crystal & symmetry & system & method & electron affinity [eV] \\
\hline
rocksalt yttrium nitride (110) & - & d$_{slab}$ = 6.9 Å & DFT (LDA) & 2.26 \\
zinc-blende HgSe & F-43m & (110) surface, 6.6 Å film & DFT-PBE & 4.68 \\
rhombohedral Pb$_2$SeTe (11$\bar{2}$0) & R$\bar{3}$m & d$_{slab}$ = 9.0 Å & DFT (LDA) & 3.88 \\
tetragonal γ-lithium aluminate (001) & - & d$_{slab}$ = 6.3 Å & DFT-HSE06 & 2.06 \\